Simulation summary

Task: estimate the rev-vdW-DF2 result for the transition state for N penetration into the Rh(100) surface (N areal density 1.7 nm⁻², path endpoints: lowest-energy subsurface sites ≤ 2.15 Å and 2.15–4.3 Å deep).
Answer: max. host atom displacement 0.31 Å and lattice distortion energy of the host 1.35 eV

Q: What does rev-vdW-DF2 give for the atomic Si adsorbate on the Ru(10-10) slab (Si coverage 1.4 atoms/nm², lowest-energy site)?
A: The max. host atom displacement is 0.05 Å and the lattice distortion energy of the host is 0.07 eV.

Task: estimate the rev-vdW-DF2 result for the transition state for diffusion of H into the stepped Mo(321) surface (the most weakly bound atom of an adsorbed layer of 14.4 H atoms/nm² (8 per cell), with the others left on the surface, between its most stable site up to 2.15 Å deep and that 2.15 to 4.3 Å deep).
Answer: maximal host-lattice displacement u<sub>max</sub> produced jointly by all H atoms in the cell 0.23 Å and total host strain energy E<sub>strain</sub> from all H atoms in the cell 0.61 eV

Task: estimate the rev-vdW-DF2 result for subsurface interstitial O under the Si-terminated MnP-type RhSi(011) surface (axes b < a < c, 1.3 O atoms/nm², most stable site 2.15 to 4.3 Å deep) (remark: a whole plane shifted sideways, so it may depend on the slab's size).
Answer: max. host atom displacement 0.57 Å and lattice distortion energy of the host 1.31 eV

Task: estimate the rev-vdW-DF2 result for interstitial N in the Pt(111) subsurface (most stable subsurface site at depths of 2.15 to 4.3 Å, 2.1 N per nm²).
Answer: max. host atom displacement 0.27 Å and lattice distortion energy of the host 1.09 eV

Q: What does rev-vdW-DF2 give for interstitially dissolved O in the subsurface region of NiAl(110) terminated by Al and Ni (O coverage 10.0 atoms/nm² (7 per cell), most weakly bound atom at its most stable site 2.15–4.3 Å below the surface, the rest staying adsorbed)?
A: The maximal host-lattice displacement u<sub>max</sub> produced jointly by all O atoms in the cell is 0.75 Å and the total host strain energy E<sub>strain</sub> from all O atoms in the cell is 3.90 eV.

Q: What does rev-vdW-DF2 give for the transition state for diffusion of F into the Si-terminated C54-TiSi2(111) surface (axes a < b < c, 1.5 F atoms/nm², between its most stable site on the surface and that up to 2.15 Å deep) (remark: the clean surface is partly reconstructed)?
A: The max. host atom displacement is 0.94 Å and the lattice distortion energy of the host is 1.65 eV.

Q: What does rev-vdW-DF2 give for interstitially dissolved O in the subsurface region of IrAl(110) terminated by Al and Ir (most stable subsurface site at depths of 2.15 to 4.3 Å, 2.0 O per nm²) (remark: a whole plane shifted sideways, so it may depend on the slab's size)?
A: The max. host atom displacement is 0.62 Å and the lattice distortion energy of the host is 2.05 eV.

Q: What does rev-vdW-DF2 give for the transition state for diffusion of O into the Ni-terminated δ-Ni2Si(100) surface (axes b < a < c, the most weakly bound atom of an adsorbed layer of 5.7 O atoms/nm² (3 per cell), with the others left on the surface, between its most stable site up to 2.15 Å deep and that 2.15 to 4.3 Å deep) (remark: a whole plane shifted sideways, so it may depend on the slab's size)?
A: The maximal host-lattice displacement u<sub>max</sub> produced jointly by all O atoms in the cell is 1.04 Å and the total host strain energy E<sub>strain</sub> from all O atoms in the cell is 3.24 eV.

Q: What does rev-vdW-DF2 give for subsurface interstitial S under the Si-terminated tetragonal MoSi2(112) surface (1.2 S atoms/nm², most stable site 2.15 to 4.3 Å deep) (remark: metastable, as a structure with a displaced host atom lies over 1 eV lower)?
A: The max. host atom displacement is 1.06 Å and the lattice distortion energy of the host is 4.51 eV.

Task: estimate the rev-vdW-DF2 result for atomic Cl on the Si-terminated CoSi2(111) surface (2.0 Cl atoms/nm², most stable site).
Answer: max. host atom displacement 0.07 Å and lattice distortion energy of the host 0.08 eV

Q: What does rev-vdW-DF2 give for subsurface interstitial C under the Ni/Si-terminated NiSi(111) surface (axes b < a < c, 1.3 C atoms/nm², most stable site up to 2.15 Å deep) (remark: a host atom moved far off its site)?
A: The max. host atom displacement is 1.49 Å and the lattice distortion energy of the host is 1.37 eV.